First-principles data

1. hexagonal Zr₆PdAl₂ in P6̄2m: r2SCAN elastic constant (C11) 188 GPa, elastic constant (C12) 82.8 GPa, elastic constant (C13) 69.9 GPa, elastic constant (C33) 175 GPa, elastic constant (C44) 56.8 GPa